{"formula": "ordered CoGe0.25Si0.75", "sg": "R3, #146", "case": "(10-10) in-plane biaxial strain of -3.6%", "xc": "PBEsol", "unit cell dimension c [angstrom]": 7.454, "density ρ [g/cm³]": 7.739, "average nearest-neighbor distance [angstrom]": 2.273, "shortest Si nearest-neighbour distance [angstrom]": 2.255, "maximum first-shell bond length around silicon [angstrom]": 2.806, "ε_⊥ (normal to the (10-10) plane) [%]": 3.273}